DFT (r2SCAN) gives SrPbNb2O8 in C2/m an electron band mass of 2.68 m_e.

DFT (PBEsol) gives CsKTe in F-43m an electron band mass of 0.31 m_e.

r2SCAN+D3(BJ) gives Te4As3PSe2 in Cm an electron band mass of 0.12 m_e.

rVV10 gives Sc2H2ClBr3 in P3m1 an electron band mass of 1.89 m_e.